First-principles data

[DFT (r2SCAN)] SrZrP2O8 in P-1, (011) face, terminated by O (out of 3 O), with 2 O (out of 3 O) and O beneath: filled surface states above valence top = 0.77 eV, empty surface states below conduction bottom = 0.10 eV, tensile surface stress averaged over directions = 2.0 N/m
[r²SCAN+rVV10] SnS in P212121, (010) surface, ending in half a plane of Sn over Sn: filled surface states above valence top = 0.16 eV, empty surface states below conduction bottom = 0.11 eV, tensile surface stress averaged over directions = 0.0 N/m
[DFT (r2SCAN)] CuY3O6 in P-1, (1-10) face, O-terminated, with O and O beneath: filled surface states above valence top = 0.20 eV, tensile surface stress averaged over directions = 1.5 N/m
[DFT (r2SCAN)] α-Sr3P2O8 in R-3m, (10-11) face, terminated by a half layer of Sr, with Sr and O beneath: filled surface states above valence top = 0.29 eV, tensile surface stress averaged over directions = 0.6 N/m
[DFT (r2SCAN)] NaIO2F2 in Cmcm, (110) face, terminated by a half layer of Na, with F beneath: filled surface states above valence top = 0.14 eV, tensile surface stress averaged over directions = -0.5 N/m
[DFT (r2SCAN)] chondrodite (Mg5Si2O8F2), (001) face, O-terminated, with MgO beneath: filled surface states above valence top = 1.42 eV, empty surface states below conduction bottom = 0.92 eV, tensile surface stress averaged over directions = -1.2 N/m
[DFT (r2SCAN)] alpha-AlCaF5, (11-2) face, F-terminated, with F and F beneath: filled surface states above valence top = 0.54 eV, empty surface states below conduction bottom = 0.24 eV, tensile surface stress averaged over directions = 1.0 N/m
[DFT (r2SCAN)] SnO2 in Pbcn, (001) face, O-terminated, with Sn, O, O, Sn, O, O and Sn beneath: filled surface states above valence top = 0.62 eV, tensile surface stress averaged over directions = 2.6 N/m
[DFT (r2SCAN)] HgCd2O3 in R-3m, (10-14) surface, ending in O over Cd: filled surface states above valence top = 0.16 eV, tensile surface stress averaged over directions = 1.1 N/m
[r²SCAN+U] dittmarite-type KNiPO4·H2O, (100) face, O-terminated, with H beneath: filled surface states above valence top = 0.29 eV, empty surface states below conduction bottom = 0.74 eV, tensile surface stress averaged over directions = -0.3 N/m
[DFT (r2SCAN)] TaInZn2N4 in Pmn21, (010) face, Zn2N2-terminated, with InTaN beneath: filled surface states above valence top = 0.14 eV, tensile surface stress averaged over directions = -1.0 N/m
[r²SCAN+U] CaNi(CO3)2 in R-3, (0001) surface, ending in half a plane of Ni over CO3: filled surface states above valence top = 0.36 eV, empty surface states below conduction bottom = 1.17 eV, tensile surface stress averaged over directions = 0.1 N/m
[DFT (r2SCAN)] V2YK3O8 in P-3m1, (01-12) face, O-terminated, with KO beneath: filled surface states above valence top = 0.45 eV, tensile surface stress averaged over directions = 0.4 N/m
[DFT (r2SCAN)] Sr2GaTaO6 in I4/m, (101) surface, ending in half a plane of Ga over O: filled surface states above valence top = 0.21 eV, empty surface states below conduction bottom = 1.42 eV, tensile surface stress averaged over directions = -1.8 N/m
[DFT (r2SCAN)] SnBeAg2S4 in I-4, (100) face, S-terminated, with S beneath: filled surface states above valence top = 0.33 eV, tensile surface stress averaged over directions = -0.4 N/m
[DFT (r2SCAN)] K2SnCl4·H2O in Pnma, (001) surface, ending in half a plane of Cl over H (out of HO), Sn, O (out of HO), H, half a plane of Cl, 2 K, 2 Cl, 2 Cl, 2 K, 2 Cl, H, HO, Sn, Sn, HO, H, 2 Cl and 2 K: filled surface states above valence top = 0.46 eV, empty surface states below conduction bottom = 0.22 eV, tensile surface stress averaged over directions = 0.0 N/m
[DFT (r2SCAN)] Ag2SrS2 in P-3m1, (10-11) face, Ag-terminated, with S beneath: filled surface states above valence top = 0.14 eV, tensile surface stress averaged over directions = 0.3 N/m
[DFT (r2SCAN)] ZrCaO3 in R-3, (10-14) face, O-terminated, with 2 O beneath: filled surface states above valence top = 0.49 eV, empty surface states below conduction bottom = 0.30 eV, tensile surface stress averaged over directions = 1.1 N/m
[r²SCAN+U] LiMo3O16P3 in P-1, (001) face, O-terminated, with O beneath: filled surface states above valence top = 0.14 eV, tensile surface stress averaged over directions = 0.4 N/m
[DFT (r2SCAN)] AlInMgF6 in P312, (2-1-14) face, AlInMgF6-terminated, with AlInMgF6 beneath: filled surface states above valence top = 0.11 eV, tensile surface stress averaged over directions = 0.1 N/m
[r²SCAN+U] FeSbO4 in Cmmm, (131) face, O-terminated, with O and FeSb beneath: filled surface states above valence top = 0.17 eV, tensile surface stress averaged over directions = 0.9 N/m
[r²SCAN+U] VMgLa2O6 in R-3, (11-20) face, O-terminated, with O and O beneath: filled surface states above valence top = 0.18 eV, tensile surface stress averaged over directions = 1.3 N/m
[DFT (r2SCAN)] PbBaSi2O6 in Cmcm, (110) face, Pb-terminated, with 2 O beneath: filled surface states above valence top = 0.60 eV, empty surface states below conduction bottom = 0.72 eV, tensile surface stress averaged over directions = -0.6 N/m
[DFT (r2SCAN)] Sc2BaSi3O10 in P21/m, (100) face, terminated by 2 O, with O beneath: filled surface states above valence top = 0.60 eV, empty surface states below conduction bottom = 0.54 eV, tensile surface stress averaged over directions = 1.7 N/m
[DFT (r2SCAN)] Sr3IrO6 in P21/c, (10-1) surface, ending in O over O: filled surface states above valence top = 0.56 eV, tensile surface stress averaged over directions = -0.3 N/m
[DFT (r2SCAN)] WAl2O6 in P-31m, (11-20) face, terminated by 3 O, with Al2W beneath: filled surface states above valence top = 0.39 eV, tensile surface stress averaged over directions = -0.4 N/m
[DFT (r2SCAN)] perovskite HfSrS3 in Pnma, (001) face, terminated by 2 S, with S beneath: filled surface states above valence top = 0.10 eV, tensile surface stress averaged over directions = 0.5 N/m
[DFT (r2SCAN)] CuYBaS3 in Cmcm, (011) face, Cu-terminated, with S beneath: filled surface states above valence top = 0.61 eV, tensile surface stress averaged over directions = 1.0 N/m
[DFT (r2SCAN)] Ba4Ta2O9 in P63/m, (10-10) surface, ending in 2 Ba (out of Ba2Ta2) over 2 O, O, O, 2 Ta (out of Ba2Ta2) and 2 O: filled surface states above valence top = 0.42 eV, tensile surface stress averaged over directions = 0.8 N/m
[DFT (r2SCAN)] ZrCu2F8 in I222, (011) face, F-terminated, with CuF beneath: filled surface states above valence top = 1.03 eV, tensile surface stress averaged over directions = -0.1 N/m
[r²SCAN+rVV10] Sb3AsS6 in Pmc21, (010) face, S-terminated, with As, S, S and Sb beneath: filled surface states above valence top = 0.19 eV, tensile surface stress averaged over directions = 0.6 N/m
[r²SCAN+rVV10] InBiS3 in Pnma, (102) face, S-terminated, with Bi beneath: filled surface states above valence top = 0.16 eV, empty surface states below conduction bottom = 0.18 eV, tensile surface stress averaged over directions = 0.2 N/m